Simulation summary

formula & symmetry & system & measured & method & remark & result \\
\hline
W₂MoO₉ & Cmmm & (001) in-plane biaxial strain of +0.5% & - & MACE-MPA-0 (machine-learned potential) & - & strain energy 0.990 meV/atom; mean in-plane normal stress in the tension-positive convention 2.010 GPa \\
AgCuSn₂ & P3m1 & - & - & GGA-PBE & - & N(E) within ~0.4 eV of EF 0.357 states/eV per atom \\
strontium yttrium ruthenate (Sr₂YRuO₆) & R-3 & - & - & GGA-PBE & - & E_f -2.47 eV atom⁻¹ \\
NbMoCN & R3m & (0001) in-plane biaxial strain of -1% & - & r²SCAN & - & N(E) within ~0.2 eV of EF 0.354 states/eV per atom; avg. Fermi velocity vF 5.622 10⁵ m/s \\
Au₂Ag₃In₃ & Pmm2 & uniaxial strain ∥ [100]: -1.5% & - & MACE-MPA-0 (machine-learned potential) & - & average volume per atom 20.1 Å³/atom \\
Mg2TiHfO6 & R3 & - & - & LAK & doubtful & electron effective mass m* 5.85 mₑ \\
CsH2SbO4 & P21 & -0.75% biaxial strain in the (001) plane & - & mBJ & - & electron effective mass m* 1.02 mₑ \\
GaB₃N₂P₂ & Pmm2 & under 4 GPa & - & rVV10 & - & average volume per atom 12.8 Å³/atom \\
MoOs₂Al & Fm-3m & - & - & MACE-MPA-0 (machine-learned potential) & - & average volume per atom 14.2 Å³/atom \\
GaAlO3 & R3 & - & - & LAK & - & electron effective mass m* 0.34 mₑ \\
NaLiBi2O6 & R3 & - & - & rSCAN & doubtful: it includes the strain energy of another functional's geometry & E_f -1.29 eV atom⁻¹ \\
Ge₂SbAuTe₅ & P3m1 & - & - & DFT-LDA & - & E_f -0.03 eV atom⁻¹ \\
ordered Hf₀.₅Ti₀.₅O₂ & C2/m & - & - & GGA-PBEsol & - & average volume per atom 12.7 Å³/atom \\
KCo2Se2 & I4/mmm & at 1.5 GPa & - & GGA-PBE & - & average volume per atom 19.5 Å³/atom \\
Fe₄Co & Fmmm & (001) in-plane biaxial strain of -1% & - & GGA-PBEsol & - & lattice parameter a 2.767 Å; lattice parameter b 3.925 Å; lattice constant c 19.98 Å; D_calc 8.643 g cm⁻³; average nearest-neighbor distance ⟨dNN⟩ 2.401 Å; minimum first-shell distance around Co 2.401 Å \\
ordered Ba₀.₇₅Sr₀.₂₅O & Pm-3m & +2.25% shear deformation between [110] and [001] & - & PET-OMat-S+D3(BJ) (machine-learned potential) & - & strain energy 1.227 meV/atom; shear stress 0.832 GPa \\
SbB₅P₆ & Amm2 & - & - & r2SCAN+D3(BJ) & - & N(E) within ~0.4 eV of EF 0.266 states/eV per atom \\
Co₃Ni₂Si₁₀ & R-3m & ε = -3% along [1-100], all other strain components zero & - & r²SCAN & - & average nearest-neighbor distance ⟨dNN⟩ 2.253 Å; minimum first-shell distance around Co 2.229 Å; d_max from Co to its first coordination shell 2.314 Å \\
BaPbV2Se6 & P-6m2 & - & - & HSE & - & calculated energy gap 0.00 eV \\
lithium tetrafluoroantimonate (LiSbF₄) & R-3m & - & - & GGA-PBE & - & lowest Γ-point phonon frequency excluding acoustic modes (imaginary reported as negative) -196.3 cm⁻¹ \\
Pb2HfZrO6 & P4/mmm & - & - & LAK & - & calculated direct gap Eg,dir 2.944 eV \\
Co2Pd & P-3m1 & - & - & r²SCAN & - & total magnetic moment per atom 1.36 μB/atom \\
ZrGe2O6 & C222 & - & - & GGA-PBE & doubtful & hole effective mass mh* harmonically averaged over directions 2.926 mₑ \\
titanium dioxide (TiO₂) & P3₁21 & ε = +1% along [11-20], all other strain components zero & unstrained TiO2 (anatase, I41/amd): hole mass = 0.8 m_e & r²SCAN & doubtful & hole effective mass mh* harmonically averaged over directions 1.707 mₑ \\